formula	symmetry	method	total magnetic moment per atom [μB per atom]
glaserite-type K3ScV2O8	-	DFT (r2SCAN)	0.00
InGaS3	Ama2	HSE06+D3	0.00
CdInCl3	Pnma	HSE06+D3	0.00
BaAuSb	P-6m2	DFT (PBEsol)	0.00